Calculated properties

When gaseous Hdmae (name: 2-dimethylaminoethanol) is calculated with binary-encounter-Bethe (BEB) theory on G0W0 levels//ωB97X-D3(BJ) (remark: not checked against measurements), the total electron-impact ionization cross section at 10 eV is 0.122 Å², the total electron-impact ionization cross section at 12 eV is 0.519 Å², the total electron-impact ionization cross section at 15 eV is 1.71 Å², the total electron-impact ionization cross section at 20 eV is 4.97 Å², the total electron-impact ionization cross section at 30 eV is 10.1 Å² and the total electron-impact ionization cross section at 50 eV is 14.7 Å². When gaseous AuMe(CO) (name: carbonyl(methyl)gold) is calculated with binary-encounter-Bethe (BEB) theory on G0W0 levels//ωB97X-D3(BJ) (remark: not checked against measurements), the total electron-impact ionization cross section at 10 eV is 0.0818 Å², the total electron-impact ionization cross section at 12 eV is 0.582 Å², the total electron-impact ionization cross section at 15 eV is 2.15 Å², the total electron-impact ionization cross section at 20 eV is 4.81 Å², the total electron-impact ionization cross section at 30 eV is 8.75 Å² and the total electron-impact ionization cross section at 50 eV is 12.0 Å². When gaseous SnMe3(tBu) (name: (tert-butyl)trimethyltin) is calculated with binary-encounter-Bethe (BEB) theory on G0W0 levels//ωB97X-D3(BJ) (remark: not checked against measurements), the total electron-impact ionization cross section at 10 eV is 0.210 Å², the total electron-impact ionization cross section at 12 eV is 1.22 Å², the total electron-impact ionization cross section at 15 eV is 3.91 Å², the total electron-impact ionization cross section at 20 eV is 10.3 Å², the total electron-impact ionization cross section at 30 eV is 18.9 Å² and the total electron-impact ionization cross section at 50 eV is 25.3 Å². When gaseous TaF4(NiPr2) (name: (diisopropylamido)tetrafluorotantalum) is calculated with binary-encounter-Bethe (BEB) theory on Hartree-Fock orbitals with an ωB97M-V threshold (remark: not checked against measurements), the total electron-impact ionization cross section at 10 eV is 0.0550 Å², the total electron-impact ionization cross section at 12 eV is 0.298 Å², the total electron-impact ionization cross section at 15 eV is 0.990 Å², the total electron-impact ionization cross section at 20 eV is 4.72 Å², the total electron-impact ionization cross section at 30 eV is 12.3 Å² and the total electron-impact ionization cross section at 50 eV is 19.8 Å². We ran binary-encounter-Bethe (BEB) theory on G0W0 levels//ωB97X-D3(BJ) on gaseous SbFBr (name: bromofluoroantimony) (remark: not checked against measurements) and found that its total electron-impact ionization cross section at 10 eV is 0.197 Å², its total electron-impact ionization cross section at 12 eV is 0.685 Å², its total electron-impact ionization cross section at 15 eV is 2.10 Å², its total electron-impact ionization cross section at 20 eV is 4.40 Å², its total electron-impact ionization cross section at 30 eV is 7.30 Å² and its total electron-impact ionization cross section at 50 eV is 9.34 Å². We ran binary-encounter-Bethe (BEB) theory on G0W0 levels//ωB97X-D3(BJ) on gaseous CHBr (name: bromomethylene) (remark: not checked against measurements; a ground state's spin is unsure) and found that its total electron-impact ionization cross section at 10 eV is 0.0547 Å², its total electron-impact ionization cross section at 12 eV is 0.361 Å², its total electron-impact ionization cross section at 15 eV is 1.27 Å², its total electron-impact ionization cross section at 20 eV is 2.89 Å², its total electron-impact ionization cross section at 30 eV is 4.96 Å² and its total electron-impact ionization cross section at 50 eV is 6.46 Å². We ran binary-encounter-Bethe (BEB) theory on G0W0 levels//ωB97X-D3(BJ) on gaseous BMe(AsH3) (name: (arsine)(methyl)boron) (remark: not checked against measurements; a ground state's spin is unsure) and found that its total electron-impact ionization cross section at 10 eV is 0.543 Å², its total electron-impact ionization cross section at 12 eV is 1.29 Å², its total electron-impact ionization cross section at 15 eV is 2.74 Å², its total electron-impact ionization cross section at 20 eV is 5.60 Å², its total electron-impact ionization cross section at 30 eV is 9.16 Å² and its total electron-impact ionization cross section at 50 eV is 11.4 Å². We ran binary-encounter-Bethe (BEB) theory on G0W0 levels//ωB97X-D3(BJ) on gaseous P(SH) (name: (sulfanyl)phosphorus) (remark: not checked against measurements; a ground state's spin is unsure) and found that its total electron-impact ionization cross section at 10 eV is 0.236 Å², its total electron-impact ionization cross section at 12 eV is 0.849 Å², its total electron-impact ionization cross section at 15 eV is 2.22 Å², its total electron-impact ionization cross section at 20 eV is 4.28 Å², its total electron-impact ionization cross section at 30 eV is 6.78 Å² and its total electron-impact ionization cross section at 50 eV is 8.24 Å². When gaseous SiPh(OMe) (name: methoxo(phenyl)silicon) is calculated with binary-encounter-Bethe (BEB) theory on G0W0 levels//ωB97X-D3(BJ) (remark: not checked against measurements), the total electron-impact ionization cross section at 10 eV is 0.607 Å², the total electron-impact ionization cross section at 12 eV is 1.81 Å², the total electron-impact ionization cross section at 15 eV is 4.36 Å², the total electron-impact ionization cross section at 20 eV is 9.19 Å², the total electron-impact ionization cross section at 30 eV is 16.1 Å² and the total electron-impact ionization cross section at 50 eV is 21.5 Å². We ran binary-encounter-Bethe (BEB) theory on G0W0 levels//ωB97X-D3(BJ) on gaseous SnCl2(NMe3) (name: dichloro(trimethylamine)tin) (remark: not checked against measurements) and found that its total electron-impact ionization cross section at 10 eV is 0.255 Å², its total electron-impact ionization cross section at 12 eV is 1.38 Å², its total electron-impact ionization cross section at 15 eV is 4.23 Å², its total electron-impact ionization cross section at 20 eV is 9.53 Å², its total electron-impact ionization cross section at 30 eV is 16.7 Å² and its total electron-impact ionization cross section at 50 eV is 22.1 Å². We ran binary-encounter-Bethe (BEB) theory on G0W0 levels//ωB97X-D3(BJ) on gaseous Hf(SMe)4 (name: tetrakis(methanethiolato)hafnium) (remark: not checked against measurements) and found that its total electron-impact ionization cross section at 10 eV is 0.645 Å², its total electron-impact ionization cross section at 12 eV is 3.34 Å², its total electron-impact ionization cross section at 15 eV is 7.94 Å², its total electron-impact ionization cross section at 20 eV is 16.0 Å², its total electron-impact ionization cross section at 30 eV is 26.4 Å² and its total electron-impact ionization cross section at 50 eV is 33.4 Å². We ran binary-encounter-Bethe (BEB) theory on G0W0 levels//ωB97X-D3(BJ) on gaseous InCl2(StBu) (name: (tert-butanethiolato)dichloroindium) (remark: not checked against measurements) and found that its total electron-impact ionization cross section at 10 eV is 0.0633 Å², its total electron-impact ionization cross section at 12 eV is 0.773 Å², its total electron-impact ionization cross section at 15 eV is 3.92 Å², its total electron-impact ionization cross section at 20 eV is 9.98 Å², its total electron-impact ionization cross section at 30 eV is 18.2 Å² and its total electron-impact ionization cross section at 50 eV is 24.8 Å². We ran binary-encounter-Bethe (BEB) theory on G0W0 levels//ωB97X-D3(BJ) on gaseous ScMe2(OH) (name: hydroxodimethylscandium) (remark: not checked against measurements) and found that its total electron-impact ionization cross section at 10 eV is 0.240 Å², its total electron-impact ionization cross section at 12 eV is 0.899 Å², its total electron-impact ionization cross section at 15 eV is 2.64 Å², its total electron-impact ionization cross section at 20 eV is 5.67 Å², its total electron-impact ionization cross section at 30 eV is 9.65 Å² and its total electron-impact ionization cross section at 50 eV is 12.7 Å². We ran binary-encounter-Bethe (BEB) theory on G0W0 levels//ωB97X-D3(BJ) on gaseous NHBr2 (name: dibromoamine) (remark: not checked against measurements) and found that its total electron-impact ionization cross section at 10 eV is 0.00557 Å², its total electron-impact ionization cross section at 12 eV is 0.577 Å², its total electron-impact ionization cross section at 15 eV is 2.17 Å², its total electron-impact ionization cross section at 20 eV is 4.77 Å², its total electron-impact ionization cross section at 30 eV is 8.03 Å² and its total electron-impact ionization cross section at 50 eV is 10.4 Å². When gaseous AlCl2(NHtBu) (name: (tert-butylamido)dichloroaluminium) is calculated with binary-encounter-Bethe (BEB) theory on G0W0 levels//ωB97X-D3(BJ) (remark: not checked against measurements), the total electron-impact ionization cross section at 10 eV is 0.0582 Å², the total electron-impact ionization cross section at 12 eV is 0.366 Å², the total electron-impact ionization cross section at 15 eV is 2.80 Å², the total electron-impact ionization cross section at 20 eV is 8.33 Å², the total electron-impact ionization cross section at 30 eV is 16.0 Å² and the total electron-impact ionization cross section at 50 eV is 22.1 Å². We ran binary-encounter-Bethe (BEB) theory on Hartree-Fock orbitals with an ωB97M-V threshold on gaseous TiClI (name: chloroiodotitanium) (remark: not checked against measurements) and found that its total electron-impact ionization cross section at 10 eV is 0.133 Å², its total electron-impact ionization cross section at 12 eV is 1.02 Å², its total electron-impact ionization cross section at 15 eV is 3.19 Å², its total electron-impact ionization cross section at 20 eV is 6.28 Å², its total electron-impact ionization cross section at 30 eV is 9.67 Å² and its total electron-impact ionization cross section at 50 eV is 11.8 Å².